Simulation summary

r²SCAN predicts that CaSeF (C2/m) (remark: without LO-TO splitting) has a top zone-centre optical mode of 354 cm^-1. PET-OMAD-S (machine-learned potential) gives Hg2Zn3S5 (R3m) (remark: without LO-TO splitting) a top zone-centre optical mode of 335 cm^-1. PET-OMat-S (machine-learned potential) predicts that Al₆CoWNb (P2) (remark: without LO-TO splitting) has a top zone-centre optical mode of 409 cm^-1. GGA-PBEsol predicts that TaBaP₂ (R-3m) (remark: without LO-TO splitting) has a top zone-centre optical mode of 356 cm^-1.